DFT results

crystal; symmetry; system; functional; remark; result
AuAg4CuSn4; Pm; +0.5% biaxial strain in the (100) plane; SevenNet-l3i5 (machine-learned potential); -; volume 22.0 Å^3/atom
rhombohedral Hf₄Te₃SeH₄I₄; R3m, rhombohedral; -; r2SCAN+rVV10; -; "lattice parameter a 7.445 angstrom; unit-cell parameter c 22.25 angstrom; crystallographic density Dx 7.870 g/cm³; nearest-neighbor distance averaged over all atoms 2.512 angstrom"
tetragonal CsLiHgTe₂; I4̄m2, tetragonal; -; MS0; -; volume 34.1 Å^3/atom
orthorhombic Ag₂Al; Pmmn, orthorhombic; -1% (001) biaxial strain; MS0; -; density of states N(E) averaged over approximately EF ± 0.2 eV 0.307 states/eV per atom
monoclinic CoRu₅Sn₆; C2/m, monoclinic; -1.2% (001) biaxial strain; r2SCAN meta-GGA; -; "density of states N(E) averaged over approximately EF ± 0.4 eV 0.632 states/eV per atom; spin polarisation near the Fermi level -33.21 %; highest spin moment of any atom 1.884 μB"
cubic Mn₄N; Pm3̄m, cubic; [111] axis strained uniaxially by +1.6%; BLYP; doubtful; calculated band gap Eg 0.00 eV
orthorhombic CuGaSiSe₄; Aem2, orthorhombic; -; B1WC; doubtful: it includes the strain energy of another functional's geometry; energy relative to the I4̄ ordering 44.67 meV atom⁻¹
Ti2Ir4Ni2B; I4/mmm; -; DFT (PBEsol); -; volume 12.7 Å^3/atom
monoclinic ZnCd₅Se₃Te₃; Pm, monoclinic; -; HSE12s; -; calculated band gap Eg 1.10 eV
monoclinic C₆H₇N₃O₃; P2₁/c, monoclinic; ε_biax = +1.6% in the (001) plane, all other strains zero; HSE06+D3(BJ); doubtful; electron effective mass m* 4.29 mₑ
hexagonal Mo₄CrAlN₂; P6̄m2, hexagonal; -; DFT (PBEsol); -; E_form -0.14 eV/atom
tetragonal CrPt₄RhP; P4/mmm, tetragonal; -; DFT (PBEsol); -; volume 14.5 Å^3/atom